{"compound": "Tb-doped m-Hf0.5Zr0.5O2 (P21/c), 12.5 cat% Tb, with 3.12% compensating O vacancies", "system": "unstressed, disorder represented by a single Hf14Zr14Tb4O62 quasirandom cell", "method": "r2SCAN+rVV10", "Tb effective coordination number": 6.6, "mean bond length at Tb sites [angstrom]": 2.298, "Hf effective coordination number": 6.5, "mean bond length at Hf sites [angstrom]": 2.120, "Zr effective coordination number": 6.5, "mean bond length at Zr sites [angstrom]": 2.137}